First-principles data

gaseous TaClBr4, name: tetrabromochlorotantalum by CCSD(T)//ωB97X-D3(BJ) (remark: not checked against measurements) -> vertical ionisation energy (VIE) 10.19 eV, adiabatic IE with rearrangement upon ionization 9.38 eV, vertical electron affinity (VEA) 2.47 eV, EA_ad 2.80 eV, vertical photodetachment energy of the anion 2.92 eV
gaseous SnMe3(NiPr2), name: (diisopropylamido)trimethyltin by ωB97M-V//ωB97X-D3(BJ) (remark: not checked against measurements) -> vertical ionisation energy (VIE) 7.21 eV, adiabatic ionisation energy 6.77 eV
gaseous AsH2(NiPr2), name: (diisopropylamino)arsine by B2GP-PLYP-D3(BJ)//ωB97X-D3(BJ) (remark: not checked against measurements) -> vertical ionisation energy (VIE) 7.86 eV
gaseous Pt(O2CH)2, name: bis(formato)platinum by CCSD(T)//ωB97X-D3(BJ) (remark: not checked against measurements) -> vertical ionisation energy (VIE) 9.59 eV, adiabatic ionisation energy 9.43 eV, vertical electron affinity (VEA) 0.33 eV, adiabatic electron affinity (rearranged anion) 1.80 eV, E(neutral) − E(anion) at the rearranged anion geometry 3.88 eV
gaseous AsH(OiPr)2, name: diisopropoxyarsine by r²SCAN-D4//ωB97X-D3(BJ) (remark: not checked against measurements) -> vertical ionisation energy (VIE) 9.05 eV, adiabatic ionisation energy 8.27 eV, EA_ad 0.26 eV, vertical photodetachment energy of the anion 2.05 eV
gaseous Y(NMe2)2(OH), name: bis(dimethylamido)(hydroxo)yttrium by ωB97M-V//ωB97X-D3(BJ) (remark: not checked against measurements) -> vertical ionisation energy (VIE) 7.54 eV, adiabatic ionisation energy 6.92 eV, vertical electron affinity (VEA) 0.02 eV, EA_ad 0.28 eV, vertical photodetachment energy of the anion 0.49 eV
gaseous NbCl5(OMe2), name: pentachloro(dimethyl ether)niobium by r²SCAN-D4//ωB97X-D3(BJ) (remark: not checked against measurements) -> vertical ionisation energy (VIE) 9.77 eV, adiabatic ionisation energy 9.36 eV, vertical electron affinity (VEA) 2.25 eV, EA_ad 2.68 eV, vertical photodetachment energy of the anion 2.81 eV
gaseous Co(SiH3)(CO)3, name: tricarbonyl(silyl)cobalt by CCSD(T)//ωB97X-D3(BJ) (remark: not checked against measurements; a large triples correction) -> vertical ionisation energy (VIE) 8.41 eV
gaseous Mg(EtCp)F, name: (ethylcyclopentadienyl)fluoromagnesium by ωB97M-V//ωB97X-D3(BJ) (remark: not checked against measurements) -> vertical ionisation energy (VIE) 8.75 eV, adiabatic ionisation energy 8.34 eV, EA_ad 0.10 eV, vertical photodetachment energy of the anion 0.81 eV
gaseous MnCp(CO)2(OH2), name: aquadicarbonyl(cyclopentadienyl)manganese by B2GP-PLYP-D3(BJ)//ωB97X-D3(BJ) (remark: not checked against measurements) -> vertical ionisation energy (VIE) 7.39 eV
gaseous AlMe2(iPr-amd), name: (N,N'-diisopropylacetamidinato)dimethylaluminium by B2GP-PLYP-D3(BJ)//ωB97X-D3(BJ) (remark: not checked against measurements) -> vertical ionisation energy (VIE) 7.86 eV, adiabatic ionisation energy 7.57 eV
gaseous Cu(acac)(NMe3), name: (acetylacetonato)(trimethylamine)copper by r²SCAN-D4//ωB97X-D3(BJ) (remark: not checked against measurements; the double hybrid and the other functionals disagree) -> vertical ionisation energy (VIE) 6.37 eV, adiabatic ionisation energy 6.00 eV
gaseous Fe(CO)4(PMe3), name: tetracarbonyl(trimethylphosphine)iron by B2GP-PLYP-D3(BJ)//ωB97X-D3(BJ) (remark: not checked against measurements; the double hybrid and the other functionals disagree) -> vertical ionisation energy (VIE) 8.87 eV, adiabatic ionisation energy 8.49 eV
gaseous CoCl2(thf), name: dichloro(tetrahydrofuran)cobalt by PBE0-D3(BJ)//ωB97X-D3(BJ) (remark: not checked against measurements) -> vertical ionisation energy (VIE) 9.10 eV, adiabatic ionisation energy 8.66 eV, vertical electron affinity (VEA) 1.14 eV, adiabatic EA with the anion optimized to a complex of weakly interacting fragments 1.74 eV, E(neutral) − E(anion) at the optimised anion geometry (weakly bound fragments) 2.82 eV
gaseous NbCl4(OSiMe3), name: tetrachloro(trimethylsiloxo)niobium by PBE0-D3(BJ)//ωB97X-D3(BJ) (remark: not checked against measurements) -> vertical ionisation energy (VIE) 10.04 eV, adiabatic ionisation energy 9.29 eV, vertical electron affinity (VEA) 2.35 eV, EA_ad 2.75 eV, vertical photodetachment energy of the anion 3.06 eV
gaseous ZrF4(C2H4), name: (ethylene)tetrafluorozirconium by CCSD(T)//ωB97X-D3(BJ) (remark: not checked against measurements) -> vertical ionisation energy (VIE) 11.86 eV, IE_ad (cation made up of loosely associated fragments) 10.33 eV, EA_ad 1.13 eV, vertical photodetachment energy of the anion 2.54 eV